First-principles data

We ran rVV10 on monoclinic Pt2S2SeSnTe3 (space group Cm, monoclinic) and found that its polycrystalline longitudinal elastic wave velocity vl is 3.175 km/s, its S-wave velocity of the polycrystalline material is 1.792 km/s and its Debye temperature ΘD from the average sound velocity is 202.9 K.